Simulation summary

When pseudomorphic Zn on Fe(100) (3 monolayers) is calculated with r2SCAN+rVV10, the electronic work function (EWF) is 4.35 eV, the d<sub>min</sub>(first layer–Fe_sub) is 2.55 Å, the Bader charge per atom in the first layer is -0.09 e and the size of the outermost atomic layer's Hirshfeld spin moment, per atom is 0.03 μB.
When the etch reaction NiCl2(s) + H2O(g) → NiCl(OH)(g) + HCl(g) of bulk solid NiCl<sub>2</sub> in R-3m is calculated with HSE06-D3(BJ)//r2SCAN+rVV10 (remark: only r2SCAN+rVV10 has a lab check's verdict), the overall reaction energy per atom removed is 3.41 eV.
When an interstitial Ru atom (Ru<sub>i</sub>) in monoclinic HfO<sub>2</sub> in P2<sub>1</sub>/c (charge +1, spin 1/2, about Ci symmetry, nucleus: O with 1 Ru at 2.06 Å and 3 Hf at 2.10 to 2.20 Å, 2.06 Å from the atom with the most spin, mean of 2 alike) is calculated with r2SCAN on HSE06 geometries, the eQV_zz/h at the ¹⁷O nucleus is -3.20 MHz and the net unpaired spin inside the atomic Voronoi polyhedron is 0.013 electrons.
We ran PBEsol on r2SCAN geometries on an extra Ru atom in OSG (SiCOH) with a methyl group on every Si (charge state 0, averaged over the lowest-energy site in each cell) (remark: not checked against measurements; the glass is a bond-switching model) and found that its solution energy relative to bulk Ru is 4.32 eV and its E<sub>sol</sub> (ref. free Ru atom) is -3.45 eV.
We ran r2SCAN meta-GGA on BaTiO3 in P4mm (tetragonal perovskite structure, in tension along [100], other stresses relaxed) (remark: in r2SCAN the structure is unstable, or nearly so, even before it's strained) and found that its transverse strain ε_[010] under an applied tensile strain of 15% is -2.8 %, its transverse strain ε_[010] under an applied tensile strain of 17.5% is -3.2 %, its transverse strain ε_[010] under an applied tensile strain of 20% is -3.5 %, its transverse strain ε_[010] under an applied tensile strain of 22.5% is -3.8 %, its transverse strain ε_[010] under an applied tensile strain of 25% is -4.0 % and its transverse strain ε_[010] under an applied tensile strain of 27.5% is -4.2 %.
When P on Si's site next to a vacancy of Si in zinc-blende SiGe in F-43m (an ordered alloy, charge 0, spin 1/2, about C1 symmetry, nucleus: P with 4 Ge at 2.38 to 2.44 Å, part of the defect, 4.58 Å from the atom with the most spin) is calculated with PBEsol on HSE06 geometries (remark: the ground state is unsure), the net unpaired spin inside the atomic Voronoi polyhedron is 0.004 electrons.
When the gas-phase silylation Cu(dmap)2 + SiH4 → Cu(SiH3)(dmap) + Hdmap (Hdmap: 1-dimethylamino-2-propanol, dmap: 1-dimethylamino-2-propoxide) is calculated with ωB97X-D3(BJ), the entropy of reaction at 298 K and 1 bar is 75.2 J/(mol K) and the ΔZPE_rxn is 7.5 kJ/mol.
When the reaction [C4H9S]* + HfI4 → I* + [C4H9S]HfI3 at a full inhibitor layer of butanethiol (bound by BuSH → C4H9S* + ½ H2; 6.1 per nm²), less one molecule per cell, on clean copper (111) surface (in-plane cell area 1.48 nm², pressure of the gas 10 Pa) is calculated with transition-state theory on optB88-vdW//r2SCAN+rVV10 (remark: not checked against measurements; from a constrained structure, not a true saddle; the separated products may be too high; with estimated vibrations), the common logarithm of the net per-site reaction rate in s⁻¹ at 150 °C, competition from other reactions ignored is -12.2, the common logarithm of the net per-site reaction rate in s⁻¹ at 250 °C, competition from other reactions ignored is -10.0 and the common logarithm of the net per-site reaction rate in s⁻¹ at 350 °C, competition from other reactions ignored is -8.4.
When IrF<sub>6</sub> + Zn(C<sub>2</sub>H<sub>5</sub>)<sub>2</sub> → Ir(C<sub>2</sub>H<sub>5</sub>)F<sub>5</sub> + Zn(C<sub>2</sub>H<sub>5</sub>)F (gas-phase ligand exchange) is calculated with r2SCAN-D4//ωB97X-D3(BJ) (remark: not checked against measurements; strong spin-orbit coupling is left out), the H(products) − H(reactants) at 298 K is -128.9 kJ/mol.
When AlH3(N(CH3)3) adsorbed on Al-terminated RuAl(100) precovered with 2.5 acac per nm² (1.61 nm² cell, acac: acetylacetonate) is calculated with rev-vdW-DF2, the minimum Al(ads)-Al(surf) bond distance is 2.72 Å, the shortest Al–Ru bond length between adsorbate and surface is 2.91 Å, the shortest H–Al bond length between adsorbate and surface is 1.72 Å, the intramolecular Al–N bond length of the adsorbed species is 2.18 Å, the length of the longest C-N bond within the adsorbed species is 1.49 Å and the length of the longest Al-H bond within the adsorbed species is 1.78 Å.
When an interstitial B atom (B<sub>i</sub>) in 2H-MoTe<sub>2</sub> in P6<sub>3</sub>/mmc is calculated with r2SCAN+rVV10 with HSE06 band edges (remark: a lower state may be missing; a charge may not be stable), the transition level ε(1+/0) measured from the VBM is 0.71 eV, the transition level ε(1+/0) measured down from the CBM is 0.48 eV, the transition level ε(0/1-) measured from the VBM is 0.84 eV and the transition level ε(0/1-) measured down from the CBM is 0.35 eV.
We ran ωB97X-D3(BJ) on gaseous ZnCl(StBu) (name: (tert-butanethiolato)chlorozinc) and found that its zero-point vibrational energy is 3.420 eV.
We ran r2SCAN+rVV10 on wurtzite AlN with B on 25% of the cation sites, with the dopants filling adjacent basal planes in turn (stress-free, Al36B12N48 cell) and found that its mean B charge state from Bader partitioning, positive for electron loss is 2.28 e, its mean Al charge state from Bader partitioning, positive for electron loss is 2.50 e and its mean N charge state from Bader partitioning, positive for electron loss is -2.45 e.
When the gas-phase ion-pair dissociation e⁻ + BH(CO) → B(CO)⁺ + H⁻ + e⁻ is calculated with CCSD(T)//ωB97X-D3(BJ) (remark: not checked against measurements), the 0 K thermochemical limit for the reaction is 11.85 eV.
When a surface Mg atom (bonded to 5 O, and to Cl of the adsorbate; 0.1 Å above the adsorbate-free surface's top heavy atom; one of 2 alike) beside intact adsorbed SiH2Cl2 on clean MgO(100) (coverage 0.71 × 10¹⁴ cm⁻²) is calculated with r2SCAN+rVV10 (remark: a bond of the surface opens), the length of the shortest magnesium–oxygen bond is 2.01 Å, the largest bonded Mg–O distance is 2.28 Å and the distance from surface Mg to the bonded Cl atom of the adsorbate is 2.49 Å.
We ran r2SCAN+rVV10 on polar orthorhombic ZrO<sub>2</sub> (space group 29) with cation-site Sc at 6.25% and compensating O vacancies on 1.56% of the O sublattice ((001) film, biaxial strain ε = 0%, one quasi-random cation arrangement in a Zr<sub>30</sub>Sc<sub>2</sub>O<sub>63</sub> cell) (remark: not checked against measurements) and found that its orientationally averaged static dielectric constant, clamped cell is 24.8, its static dielectric constant perpendicular to the film plane at constant strain is 27.3, its ⟨ε<sub>∞</sub>⟩ is 5.00, its static dielectric tensor component ε<sub>11</sub> at fixed strain, with 1 along the long axis a is 21.1, its static dielectric tensor component ε<sub>22</sub> at constant strain is 26.1 and its clamped static relative permittivity along the polar axis c is 27.3.